Simulation summary

When BaYCuTe2Se in Cmcm, orthorhombic is calculated with r2SCAN+rVV10, the conduction-band effective mass is 0.47 mₑ.